| crystal | space group | method | reflectivity (450 nm) [%] | reflectivity (550 nm) [%] | reflectivity (633 nm) [%] | reflectivity (650 nm) [%] |
|---|---|---|---|---|---|---|
| Mo5W | Cmmm | r2SCAN meta-GGA | 60 | 58 | 59 | 59 |
| Al13Zn16 | I-43m | r2SCAN meta-GGA | 89 | 89 | 88 | 88 |